Calculated properties

hafnium rhodium copper silicide HfRhCuSi2 (space group I-4m2)
functional: rev-vdW-DF2
remark: without LO-TO splitting
highest optical phonon frequency at Γ: 523 cm^-1

intermetallic LaPt4Al3 (space group R-3m), (11-20) biaxial strain, ε = +1.5%
functional: PET-OMat-S (machine-learned potential)
remark: without LO-TO splitting
highest optical phonon frequency at Γ: 322 cm^-1

gallium aluminum nitride Ga4Al3N7 (space group R3m)
functional: PBEsol
remark: without LO-TO splitting
highest optical phonon frequency at Γ: 785 cm^-1

BaAg2PtSi (space group I4mm)
functional: PET-OMAD-S (machine-learned potential)
remark: without LO-TO splitting
highest optical phonon frequency at Γ: 357 cm^-1

Ge4PbC3 (space group P3m1), on the lattice of Ge4SnC3
functional: MACE-MPA-0 (machine-learned potential)
remark: without LO-TO splitting
highest optical phonon frequency at Γ: 625 cm^-1

Ti5Mo (space group Cmmm)
functional: PET-OMat-S (machine-learned potential)
remark: without LO-TO splitting
highest optical phonon frequency at Γ: 240 cm^-1

SrRh2B2N (space group I4/mmm)
functional: HSE06
remark: without LO-TO splitting
highest optical phonon frequency at Γ: 1191 cm^-1

TiIrRhSn (space group I-4m2)
functional: HISS
remark: without LO-TO splitting
highest optical phonon frequency at Γ: 276 cm^-1

strontium cobalt silicide SrCoSi (space group P4/nmm)
functional: HSE06
remark: without LO-TO splitting
highest optical phonon frequency at Γ: 407 cm^-1

intermetallic ZrAuZn4 (space group P6/mmm), (11-20) biaxial strain, ε = +0.8%
functional: PBEsol
remark: without LO-TO splitting
highest optical phonon frequency at Γ: 227 cm^-1

intermetallic FeRu3Ga12 (space group Amm2), (001) biaxial strain, ε = +1.2%
functional: HSE06
remark: without LO-TO splitting
highest optical phonon frequency at Γ: 333 cm^-1

CsAlTe2 (space group I4/mcm)
functional: PET-MAD-S 1.6 (machine-learned potential)
remark: without LO-TO splitting
highest optical phonon frequency at Γ: 347 cm^-1